VGe2 (I4/mmm) | r²SCAN | lowest optical phonon at the zone centre (negative if imaginary): 166.3 cm⁻¹